[a collision-limit estimate on ωB97M-V//PBE0-D3(BJ)] gas-phase reaction GeMe3(NiPr2) → GeMe3 + NiPr2 (remark: not checked against measurements): log10 of an upper bound on the high-pressure rate constant in s⁻¹ at 200 °C = -13.3, log10 of an upper bound on the high-pressure rate constant in s⁻¹ at 300 °C = -7.5, log10 of an upper bound on the high-pressure rate constant in s⁻¹ at 400 °C = -3.4
[a collision-limit estimate on PBE0-D3(BJ)] gas-phase reaction ZnHMe → ZnMe + H (remark: not checked against measurements): log10 of an upper bound on the high-pressure rate constant in s⁻¹ at 200 °C = -18.3, log10 of an upper bound on the high-pressure rate constant in s⁻¹ at 300 °C = -12.2, log10 of an upper bound on the high-pressure rate constant in s⁻¹ at 400 °C = -7.9
[a collision-limit estimate on PBE0-D3(BJ)] gas-phase reaction RuO2 → RuO + O (remark: not checked against measurements; spin-orbit coupling is treated only roughly): log10 of an upper bound on the high-pressure rate constant in s⁻¹ at 200 °C = -37.0, log10 of an upper bound on the high-pressure rate constant in s⁻¹ at 300 °C = -27.6, log10 of an upper bound on the high-pressure rate constant in s⁻¹ at 400 °C = -20.9
[a collision-limit estimate on ωB97M-V//PBE0-D3(BJ)] gas-phase reaction SiF3(OH) → SiF3 + OH (remark: not checked against measurements): log10 of an upper bound on the high-pressure rate constant in s⁻¹ at 200 °C = -46.3, log10 of an upper bound on the high-pressure rate constant in s⁻¹ at 300 °C = -35.1, log10 of an upper bound on the high-pressure rate constant in s⁻¹ at 400 °C = -27.3
[a collision-limit estimate on PBE0-D3(BJ)] gas-phase reaction InH2(NMe2) → InH(NMe2) + H (remark: not checked against measurements): log10 of an upper bound on the high-pressure rate constant in s⁻¹ at 200 °C = -15.0, log10 of an upper bound on the high-pressure rate constant in s⁻¹ at 300 °C = -9.4, log10 of an upper bound on the high-pressure rate constant in s⁻¹ at 400 °C = -5.5
[a collision-limit estimate on ωB97M-V//PBE0-D3(BJ)] gas-phase reaction SiHMe3 → SiMe3 + H (remark: not checked against measurements): log10 of an upper bound on the high-pressure rate constant in s⁻¹ at 200 °C = -27.2, log10 of an upper bound on the high-pressure rate constant in s⁻¹ at 300 °C = -19.5, log10 of an upper bound on the high-pressure rate constant in s⁻¹ at 400 °C = -14.1
[a collision-limit estimate on ωB97M(2)//PBE0-D3(BJ)] gas-phase reaction TaF4(NMe2) → TaF4 + NMe2 (remark: not checked against measurements): log10 of an upper bound on the high-pressure rate constant in s⁻¹ at 200 °C = -21.1, log10 of an upper bound on the high-pressure rate constant in s⁻¹ at 300 °C = -14.1, log10 of an upper bound on the high-pressure rate constant in s⁻¹ at 400 °C = -9.1
[a collision-limit estimate on CCSD(T)//PBE0-D3(BJ)] gas-phase reaction NbBr4 → NbBr3 + Br (remark: not checked against measurements): log10 of an upper bound on the high-pressure rate constant in s⁻¹ at 200 °C = -19.7, log10 of an upper bound on the high-pressure rate constant in s⁻¹ at 300 °C = -13.2, log10 of an upper bound on the high-pressure rate constant in s⁻¹ at 400 °C = -8.6
[a collision-limit estimate on ωB97M(2)//PBE0-D3(BJ)] gas-phase reaction BCpCl2 → BCpCl + Cl (remark: not checked against measurements): log10 of an upper bound on the high-pressure rate constant in s⁻¹ at 200 °C = -37.7, log10 of an upper bound on the high-pressure rate constant in s⁻¹ at 300 °C = -28.1, log10 of an upper bound on the high-pressure rate constant in s⁻¹ at 400 °C = -21.4
[a collision-limit estimate on CCSD(T)//PBE0-D3(BJ)] gas-phase reaction [Zn(SMe)2]2 → 2 Zn(SMe)2 (remark: not checked against measurements): log10 of an upper bound on the high-pressure rate constant in s⁻¹ at 200 °C = 4.1, log10 of an upper bound on the high-pressure rate constant in s⁻¹ at 300 °C = 6.8, log10 of an upper bound on the high-pressure rate constant in s⁻¹ at 400 °C = 8.6
[a collision-limit estimate on ωB97M(2)//PBE0-D3(BJ)] gas-phase reaction MoCl5(OSiMe3) → MoCl5 + OSiMe3 (remark: not checked against measurements): log10 of an upper bound on the high-pressure rate constant in s⁻¹ at 200 °C = -9.9, log10 of an upper bound on the high-pressure rate constant in s⁻¹ at 300 °C = -4.7, log10 of an upper bound on the high-pressure rate constant in s⁻¹ at 400 °C = -1.0
[a collision-limit estimate on PBE0-D3(BJ)] gas-phase reaction VCl3(SMe) → VCl3 + SMe (remark: not checked against measurements): log10 of an upper bound on the high-pressure rate constant in s⁻¹ at 200 °C = -5.2, log10 of an upper bound on the high-pressure rate constant in s⁻¹ at 300 °C = -1.1, log10 of an upper bound on the high-pressure rate constant in s⁻¹ at 400 °C = 1.8
[a collision-limit estimate on ωB97M-V//PBE0-D3(BJ)] the gas-phase reaction CoCp(CO)(SMe2) → CoCp(SMe2) + CO (remark: not checked against measurements; unsure, as CCSD(T) disagrees; a ground state's spin is unsure): log10 of an upper bound on the high-pressure rate constant in s⁻¹ at 200 °C = 8.6, log10 of an upper bound on the high-pressure rate constant in s⁻¹ at 300 °C = 10.5, log10 of an upper bound on the high-pressure rate constant in s⁻¹ at 400 °C = 11.8
[a collision-limit estimate on r2SCAN-D4//PBE0-D3(BJ)] gas-phase reaction SeMe(SMe) → SeMe + SMe (remark: not checked against measurements): log10 of an upper bound on the high-pressure rate constant in s⁻¹ at 200 °C = -7.7, log10 of an upper bound on the high-pressure rate constant in s⁻¹ at 300 °C = -3.3, log10 of an upper bound on the high-pressure rate constant in s⁻¹ at 400 °C = -0.2
[a collision-limit estimate on PBE0-D3(BJ)] gas-phase reaction TiCp2(OiPr)2 → TiCp2(OiPr) + OiPr (remark: not checked against measurements): log10 of an upper bound on the high-pressure rate constant in s⁻¹ at 200 °C = -8.0, log10 of an upper bound on the high-pressure rate constant in s⁻¹ at 300 °C = -3.0, log10 of an upper bound on the high-pressure rate constant in s⁻¹ at 400 °C = 0.5
[a collision-limit estimate on ωB97M-V//PBE0-D3(BJ)] gas-phase reaction SiCl2(NH3) → SiCl2 + NH3 (remark: not checked against measurements): log10 of an upper bound on the high-pressure rate constant in s⁻¹ at 200 °C = 7.8, log10 of an upper bound on the high-pressure rate constant in s⁻¹ at 300 °C = 9.4, log10 of an upper bound on the high-pressure rate constant in s⁻¹ at 400 °C = 10.5